{"compound": "tricobalt boride (Co3B)", "space_group": "#62", "system": "(110) facet", "method": "RPBE", "adsorption energy of atomic hydrogen at the GGA-RPBE level [eV]": -0.52}